Task: estimate the HSE06 hybrid DFT result for amorphous silicon lanthanum oxide (La/(Si+La) = 0.35) (remark: a learned potential made the glass).
Answer: calculated band gap E_g including band-tail states 5.723 eV

Task: estimate the HSE06 hybrid DFT result for a-SiTaON (23.9 at.% Si, 10.8 at.% Ta, 46.4 at.% O and 18.9 at.% N) (remark: a learned potential made the glass).
Answer: calculated band gap E_g including band-tail states 3.518 eV

Task: estimate the HSE06 hybrid DFT result for amorphous silicon magnesium yttrium oxide (Mg/(Si+Mg+Y) = 0.43, Y/(Si+Mg+Y) = 0.05) (remark: a learned potential made the glass).
Answer: calculated band gap E_g including band-tail states 5.397 eV

Q: What does HSE06 hybrid DFT give for amorphous Si78Al12Ti10 oxide (remark: a learned potential made the glass)?
A: The calculated band gap E_g including band-tail states is 4.915 eV.

Task: estimate the HSE06 hybrid DFT result for amorphous silicon aluminum oxide (Si0.88Al0.12O1.94) (remark: a learned potential made the glass).
Answer: calculated band gap E_g including band-tail states 6.088 eV

Q: What does HSE06 hybrid DFT give for amorphous Al69Si31 oxide (remark: a learned potential made the glass)?
A: The calculated band gap E_g including band-tail states is 5.393 eV.

Q: What does HSE06 hybrid DFT give for a-AlSiON (21.1 at.% Al, 19.5 at.% Si, 36.8 at.% O and 22.6 at.% N) (remark: a learned potential made the glass)?
A: The calculated band gap E_g including band-tail states is 4.247 eV.

Q: What does HSE06 hybrid DFT give for amorphous Si-La-Y-O (cation ratio Si:La:Y = 76:18:6) (remark: a learned potential made the glass)?
A: The calculated band gap E_g including band-tail states is 5.759 eV.

Task: estimate the HSE06 hybrid DFT result for a-SiYON (25.7 at.% Si, 12.7 at.% Y, 43.7 at.% O and 17.9 at.% N) (remark: a learned potential made the glass).
Answer: calculated band gap E_g including band-tail states 4.470 eV

Task: estimate the HSE06 hybrid DFT result for amorphous Si50La41Ti9 oxynitride with 33% N (remark: a learned potential made the glass).
Answer: calculated band gap E_g including band-tail states 3.695 eV

Task: estimate the HSE06 hybrid DFT result for amorphous silicon tantalum scandium oxide (Ta/(Si+Ta+Sc) = 0.24, Sc/(Si+Ta+Sc) = 0.06) (remark: a learned potential made the glass).
Answer: calculated band gap E_g including band-tail states 5.120 eV

Task: estimate the r2SCAN meta-GGA result for amorphous aluminum silicon magnesium lanthanum oxide (Si/(Al+Si+Mg+La) = 0.25, Mg/(Al+Si+Mg+La) = 0.22, La/(Al+Si+Mg+La) = 0.18) (remark: a learned potential made the glass).
Answer: calculated band gap E_g including band-tail states 4.327 eV

Task: estimate the HSE06 hybrid DFT result for amorphous silicon scandium oxide (Sc/(Si+Sc) = 0.28) (remark: a learned potential made the glass).
Answer: calculated band gap E_g including band-tail states 5.555 eV

Q: What does HSE06 hybrid DFT give for a-AlSiON (23 at.% Al, 16.6 at.% Si, 45.9 at.% O and 14.5 at.% N) (remark: a learned potential made the glass)?
A: The calculated band gap E_g including band-tail states is 4.363 eV.

Q: What does r2SCAN meta-GGA give for amorphous Si60Ta26Y14 oxynitride with 12% N (remark: a learned potential made the glass)?
A: The calculated band gap E_g including band-tail states is 3.229 eV.

Q: What does HSE06 hybrid DFT give for amorphous tantalum aluminum silicon titanium oxide (Al/(Ta+Al+Si+Ti) = 0.26, Si/(Ta+Al+Si+Ti) = 0.2, Ti/(Ta+Al+Si+Ti) = 0.1) (remark: a learned potential made the glass)?
A: The calculated band gap E_g including band-tail states is 4.685 eV.

Task: estimate the HSE06 hybrid DFT result for a-SiSrTaON (27.3 at.% Si, 7.3 at.% Sr, 3.9 at.% Ta, 41.2 at.% O and 20.3 at.% N) (remark: a learned potential made the glass).
Answer: calculated band gap E_g including band-tail states 3.812 eV

Q: What does HSE06 hybrid DFT give for amorphous silicon tantalum oxide (Ta/(Si+Ta) = 0.34) (remark: a learned potential made the glass)?
A: The calculated band gap E_g including band-tail states is 5.489 eV.

Task: estimate the HSE06 hybrid DFT result for amorphous aluminum scandium silicon oxide (Sc/(Al+Sc+Si) = 0.24, Si/(Al+Sc+Si) = 0.09) (remark: a learned potential made the glass).
Answer: calculated band gap E_g including band-tail states 5.401 eV

Q: What does HSE06 hybrid DFT give for a-SiYAlON (26.4 at.% Si, 6.4 at.% Y, 2.9 at.% Al, 59.1 at.% O and 5.1 at.% N) (remark: a learned potential made the glass)?
A: The calculated band gap E_g including band-tail states is 5.157 eV.

Task: estimate the HSE06 hybrid DFT result for a-SiTaLaON (12.8 at.% Si, 12.4 at.% Ta, 10.3 at.% La, 49.7 at.% O and 14.8 at.% N) (remark: a learned potential made the glass).
Answer: calculated band gap E_g including band-tail states 3.833 eV

Q: What does HSE06 hybrid DFT give for amorphous aluminum silicon strontium oxide (Si/(Al+Si+Sr) = 0.31, Sr/(Al+Si+Sr) = 0.08) (remark: a learned potential made the glass)?
A: The calculated band gap E_g including band-tail states is 5.423 eV.

Q: What does HSE06 hybrid DFT give for a-SiSrTiON (19.9 at.% Si, 17.9 at.% Sr, 2.8 at.% Ti, 51 at.% O and 8.3 at.% N) (remark: a learned potential made the glass)?
A: The calculated band gap E_g including band-tail states is 3.900 eV.

Task: estimate the r2SCAN meta-GGA result for a-SiAlON (32.7 at.% Si, 4.9 at.% Al, 41.8 at.% O and 20.6 at.% N) (remark: a learned potential made the glass).
Answer: calculated band gap E_g including band-tail states 3.680 eV